Q: What does r2SCAN+rVV10 give for the reaction Si2H6(g) + Cl* → SiH3* + SiH3Cl(g) (exchange with a surface group; the two bonds swap partners) at a surface Si atom that is rebonded to a step on stepped Cl-covered Si(001)-(2×1) with SB steps of the rebonded type (4.73 nm² surface cell) (remark: other bonds change too; the product isn't quite the equation's)?
A: The zero-point correction to the reaction energy (from the separated reactants to the separated products) is 0.03 eV.

Task: estimate the r2SCAN+rVV10 result for the reaction Cl* + H* → HCl(g) (recombinative desorption) at the two atoms of one dimer (Si-Cl and Si-H) on otherwise clean Si0.5Ge0.5(001)-2×1, strained to the lattice of Si (−2.0%) (2.36 nm² cell) (remark: one random arrangement of the alloy).
Answer: zero-point correction to the reaction energy (to the separated products) -0.08 eV

Q: What does r2SCAN+rVV10 give for the etch step COF2(g) → COF (on 1 Al and 1 N) + F (on 1 Al) (COF2 breaking its C-F bond) on uncovered AlN (10-10) crystal face (0.93 nm² surface cell)?
A: The zero-point correction to the reaction energy (from the separated reactants to the product) is 0.03 eV.

Q: What does r2SCAN+rVV10 give for the reaction 2 Bi (top layer) → Bi2(g) + a dimer vacancy (desorption of a group V dimer) at the two atoms of one dimer (bare Bi and bare Bi) on otherwise bare Si(001)-2×1 surface with a full top layer of Bi atoms (2.36 nm² surface cell) (remark: for the first to leave a perfect terrace)?
A: The zero-point correction to the reaction energy (to the separated products) is -0.06 eV.

Q: What does r2SCAN+rVV10 give for the reaction Ta-N + HF → Ta-F + H-N of one molecule with one Ta-N bond in Ta3N5 glass (for one representative 1.91 Å Ta–N bond, attacked Ta coordinated by 5 N, leaving N by 3 Ta, at 118° and 127° to the breaking bond) (remark: a learned potential made the glass; other bonds change too; the molecule splits at another bond first; the attacked bond doesn't fully break)?
A: The zero-point correction to the reaction energy (from the free gas and the empty glass) is 0.11 eV.

Q: What does r2SCAN+rVV10 give for the etch step *AlCl2 + HCl(g) → *AlCl2-Cl + H (on 1 O) (HCl splitting its H-Cl bond; once the site has reacted with 2 HCl) on bare α-Al2O3(0001) (1.37 nm² cell) (remark: other bonds change too)?
A: The zero-point correction to the reaction energy (from the separated reactants to the product) is 0.15 eV.

Q: What does r2SCAN+rVV10 give for the etch step *ReCl + *Cl → ReCl2(g) (the Re is an adatom, and takes Cl from the terrace) on Re(0001) with 1.0×10¹⁴ Cl/cm² on its terrace (1.05 nm² surface cell) (remark: the open-shell product is less sure)?
A: The zero-point correction to the reaction energy (to the separated products) is -0.03 eV.

Q: What does r2SCAN+rVV10 give for the etch step (*N)SiF3 + FNO(g) → *N(NO) + SiF4(g) (FNO breaking the last Si-N back bond; once the site has reacted with 2 HF) on amorphous Si3N4 with 4.3 F and 4.3 NH per nm² (at the Si that starts bonded to F at 1.57, F at 1.58, F at 1.58 and N at 1.67 Å, whose 1.67 Å bond breaks, 1.16 nm² cell) (remark: its edge-sharing tetrahedra may be unusually reactive; one patch of a glass that a learned potential made; one site of one small amorphous model; the surface is metastable, as it has a lower form)?
A: The zero-point correction to the reaction energy (from the separated reactants to the separated products) is 0.03 eV.

Q: What does r2SCAN+rVV10 give for the reaction Mg-O + H2O → Mg-OH + H-O of one molecule with one Mg-O bond in MgAl2O4 glass (at one 1.97 Å bond chosen for a low-lying TS, where the attacked Mg has 5 O neighbors and the leaving O has 1 Al and 2 Mg, at 94° and 137° to the bond) (remark: a learned potential made the glass; other bonds change too; the molecule falls apart with no barrier; the attacked bond doesn't fully break)?
A: The zero-point correction to the reaction energy (from the free gas and the empty glass) is 0.12 eV.

Q: What does r2SCAN+rVV10 give for the reaction NH3(g) → NH2* + H* (dissociative adsorption; NH2 goes to the Ga atom and H to the N atom) at two bonded surface atoms (bare Ga and bare N) on GaN(10-10) surface without adsorbates (1.32 nm² surface cell) (remark: a state may be no true minimum)?
A: The zero-point correction to the reaction energy (from the separated reactants to the product) is 0.07 eV.

Q: What does r2SCAN+rVV10 give for the etch step (*O)3Sn(OH) + HF(g) → (*O)3SnF + H2O(g) (HF replacing OH; Sn in place of the reacting Si atom) on α-cristobalite SiO2(101) at a single-silanol coverage of 4.9 groups/nm² (1.63 nm² surface cell)?
A: The zero-point correction to the reaction energy (from the separated reactants to the separated products) is 0.00 eV.

Q: What does r2SCAN+rVV10 give for the etch step SOCl2(g) → Cl (on 1 Hf) + SOCl (on 2 Hf and 1 O) (SOCl2 breaking its S-Cl bond) on bare m-HfO2(-111) surface (1.31 nm² surface cell)?
A: The zero-point correction to the reaction energy (from the separated reactants to the product) is 0.04 eV.

Q: What does r2SCAN+rVV10 give for the etch step F2(g) → 2 F (each on 1 Ge) (F2 breaking its F-F bond) on Ge(100) (clean, p(2×2), buckled dimers) (1.28 nm² surface cell)?
A: The zero-point correction to the reaction energy (from the separated reactants to the product) is 0.04 eV.

Task: estimate the r2SCAN+rVV10 result for the etch step *IrF4 + *F → IrF5(g) (the Ir is an adatom, and takes F from the terrace) on Ir(111) with 8.8 F per nm² on its terrace (1.02 nm² cell) (remark: its electronic state is in doubt; the initial surface has a lower form; the open-shell product is less sure).
Answer: zero-point correction to the reaction energy (to the separated products) -0.02 eV

Task: estimate the r2SCAN+rVV10 result for the reaction Ga(CH3)3(g) → Ga(CH3)2* + CH3* (dissociative adsorption; Ga(CH3)2 goes to the N atom and CH3 to the Al atom) at two bonded surface atoms (bare Al and bare N) on clean GaN(10-10) (1.32 nm² cell).
Answer: zero-point correction to the reaction energy (from the separated reactants to the product) 0.05 eV

Task: estimate the r2SCAN+rVV10 result for the reaction Si-C + HF → Si-F + H-C of one molecule with one Si-C bond in amorphous SiBCN with 8% H (modelled as Si28B24N54C8H10) (at one 1.77 Å bond picked for a low product, with the attacked Si bonded to 2 N and 1 C, and the leaving C to 1 B and 2 Si at angles of 110° and 117° to the bond) (remark: the glass is a bond-switching model; other bonds change too; this glass's gap and easiest reactions may be those of defects; the molecule splits at another bond first; the attacked bond doesn't fully break).
Answer: zero-point correction to the reaction energy (from the free gas and the empty glass) 0.12 eV